Calculated properties

## In2O3 (P-4m2)
DFT (PBEsol) results
total energy with respect to the Ia-3 structure: 355.7 meV/atom

## monoclinic Y2O3
DFT (PBE) results
remark: doubtful: it includes the strain energy of another functional's geometry
total energy with respect to the Ia-3 structure: 49.58 meV/atom

## La2O3 (P6/mmm), P321 before optimization
MACE-MPA-0 (machine-learned potential) results
total energy with respect to the Ia-3 structure: 265.2 meV/atom